First-principles data

crystal & symmetry & method & inverse screening length [Å⁻¹] \\
\hline
Rb2SrSnTe4 & I-42m & a fit to the RPA's screening (on r2SCAN's bands) & 1.13 \\
InKS2 & R-3m, No. 166 & a fit to the RPA's screening (on r2SCAN's bands) & 1.25 \\
BiSiS3 & R-3, No. 148 & a fit to the RPA's screening (on r2SCAN's bands) & 1.21 \\
CsCl-type CsBr & Pm-3m, No. 221 & a fit to the RPA's screening (on r2SCAN's bands) & 1.21 \\
Ba3Si4H2 & P42/mnm, No. 136 & a fit to the RPA's screening (on r2SCAN's bands) & 1.16 \\
NaCl & - & a fit to the RPA's screening (on r2SCAN's bands) & 1.26 \\
SrCsI3 & Cmcm, No. 63 & a fit to the RPA's screening (on r2SCAN's bands) & 1.15 \\
Tl2InBr3 & P-3m1 & a fit to the RPA's screening (on r2SCAN's bands) & 1.17 \\
zabuyelite (Li2CO3) & C2/c & a fit to the RPA's screening (on r2SCAN's bands) & 1.42 \\
Ba2BiH & P4/nmm & a fit to the RPA's screening (on r2SCAN's bands) & 1.13 \\
ordered In0.5Al0.5P & P1, No. 1 & a fit to the RPA's screening (on r2SCAN's bands) & 1.20 \\
SrRbBr3 & Cmcm, No. 63 & a fit to the RPA's screening (on r2SCAN's bands) & 1.20 \\
La3SbTe3 & R3c & a fit to the RPA's screening (on r2SCAN's bands) & 1.25 \\
Al2ZnS4 & P3m1, No. 156 & a fit to the RPA's screening (on r2SCAN's bands) & 1.26 \\
RbBaPS4 & Pnma & a fit to the RPA's screening (on r2SCAN's bands) & 1.24 \\
InTlRb2H4 & Amm2, No. 38 & a fit to the RPA's screening (on r2SCAN's bands) & 1.00 \\